Computed values

r2SCAN, for the best-conducting or the mean polarisation gives PrY3Zn2 in #123 (remark: above a zero of ε1 at 2.11 eV that is too damped to count) an energy of the lowest plasmon for the best-conducting or the mean polarisation of 12.24 eV. r2SCAN, for the best-conducting or the mean polarisation predicts that HfNb3C4 in #65 (remark: above a zero of ε1 at 2.03 eV that is too damped to count) has an energy of the lowest plasmon for the best-conducting or the mean polarisation of 17.84 eV.